According to r2SCAN, Mg₃Hf₂Ta₂S₈ (P1) has an E_form of -1.47 eV atom⁻¹.

At the PBEsol level, EuGeSbO6 (P312) shows a f → unoccupied band transition energy within Hubbard-I of 8.5 eV.

According to r2SCAN+U, Sr₂MnReO₆ (Fm3̄m) has a V/N of 12.9 Å³ per atom.

According to r2SCAN+U, FeRh₂BO₆ (Pnma) has a largest site-resolved magnetic moment of 3.80 Bohr magnetons, a volume magnetization μ0M of 0.00 T and an E(lowest non-FM order) − E(FM) of -7 meV per magnetic atom.

At the PBE level, CaCuBi (P63/mmc) shows a net spin moment of 0.00 Bohr magnetons per atom.

According to r2SCAN, ScCo4Pd (P-6m2) has a V/N of 13.9 Å³ per atom.

At the PBE level, ScWC₂ (R3̄m) shows a V/N of 11.2 Å³ per atom.

According to r2SCAN+U, Cs₂V₂HF₅ (Ama2) has a largest site-resolved magnetic moment of 2.04 Bohr magnetons, a volume magnetization μ0M of 0.00 T and an E(lowest non-FM order) − E(FM) of -97 meV per magnetic atom.

At the G0W0 with the Bethe-Salpeter equation (from r2SCAN) level, Ca₂SeCl₂ (P3̄m1) (remark: estimated for the indirect exciton, with the direct one at 5.41 eV) shows a theoretical optical gap E_opt from G_0W_0 plus the Bethe-Salpeter equation of 4.86 eV.

At the r2SCAN level, FeNi (P4/nmm) shows a D_calc of 8.42 g/cm3, a decomposition energy ΔEd (compound minus competing phases) of 78 meV/atom, a cohesive energy (E_coh) of 4.69 eV atom⁻¹ and a DOS(EF) of 0.77 per eV per atom. In the lab, FeNi (tetrataenite, P4/mmm) shows a density of 8.275 g/cm³ (calculated from cell).

According to r2SCAN, K₃TaSnAs₄ (P2₁) has a shear modulus of 8 GPa and an E-modulus of 21 GPa.

According to r2SCAN, TlUO₃Cl (P2₁/m) has an E_form of -2.54 eV atom⁻¹.